First-principles data

At the r2SCAN+rVV10 level, monoclinic Co$_2$TiSe$_3$ (No. 11) shows an electrons per atom (filled shells, Co 3d) of 7.7, a band centre from the Fermi level (filled shells, Co 3d) of -2.59 eV, an electrons per atom (filled shells, Ti 3d) of 2.9, a band centre from the Fermi level (filled shells, Ti 3d) of -2.65 eV, an electrons per atom (filled shells, Se 4p) of 4.5 and a band centre from the Fermi level (filled shells, Se 4p) of -3.71 eV.

According to DFT (r2SCAN), tetragonal Er$_2$CdGe$_2$ (No. 127) has a shear modulus of 54.3 GPa, a Young's modulus of 134 GPa, a Poisson ratio of 0.24, a density of 9.11 g/cm³, a hydrostatic bulk modulus of 84.4 GPa and a universal anisotropy index of 0.64.

At the DFT (r2SCAN) level, Ba2NiPt3Sb4 (P-4m2) shows an electrons per atom (filled shells, Sb 5s) of 1.7, a band centre from the Fermi level (filled shells, Sb 5s) of -9.76 eV, an electrons per atom (filled shells, Sb 5p) of 3.7 and a band centre from the Fermi level (filled shells, Sb 5p) of -3.57 eV.

According to r2SCAN+rVV10, triclinic C$_{13}$H$_{14}$N$_2$O$_2$ (No. 2) has an electron density of states mass of 11 m_e, an effective density of conduction states at 300 K of 9.6e+20 per cm³, a distance to the next conduction band of 0.03 eV, a hole mass of 7.5 m_e, a hole density of states mass of 8.1 m_e and an effective density of valence states at 300 K of 5.8e+20 per cm³.

At the DFT (r2SCAN) level, Ni7Si8 (P2/m) (remark: metallic, and in good metals electrons carry most of the heat) shows a bulk over shear modulus of 2.11, a longitudinal sound speed of 7.17 km/s, a transverse sound speed of 3.87 km/s, a mean sound speed of 4.32 km/s, a Debye temperature of 558 K and a minimum lattice thermal conductivity of 1.6 W/(m K).

According to DFT (r2SCAN), LaGaAl3 (I4mm) has a width of hyperbolic range of 0.00 eV and a mean interband ε2 from 800 to 2500 nm of 40.

At the DFT (r2SCAN) level, ScZrB4 (Immm) shows a states at the Fermi level per eV per atom of its element (Sc 3d) of 0.37, a states at the Fermi level per eV per atom of its element (Zr 4d) of 0.44 and a states at the Fermi level per eV per atom of its element (B 2p) of 0.075.

According to r2SCAN with spin–orbit coupling, monoclinic La$_2$ScInO$_6$ (No. 14) has a r2SCAN gap with the coupling of 4.81 eV.

According to DFT (r2SCAN), cubic Sr$_2$Ru$_2$O$_7$ (No. 227) has a mean spins with what they induce (Ru) of 2.73 μB.

At the r2SCAN+rVV10 level, orthorhombic YInTe$_3$ (No. 40) shows an electrons per atom (filled shells, Te 5p) of 4.5 and a band centre from the valence band top (filled shells, Te 5p) of -1.91 eV.

At the DFT (r2SCAN) level, tetragonal LaB$_2$C$_2$ (No. 140) shows a permittivity at 633 nm (ε1) of 4.7 and a permittivity at 633 nm (ε2) of 6.2.

At the hybrid DFT (HSE06) level, CsKTl2Cl4 (P2/m) shows a calculated least direct gap of 4.27 eV, a calculated band gap with spin-orbit coupling of 3.93 eV and a calculated least direct gap with spin-orbit coupling of 4.07 eV.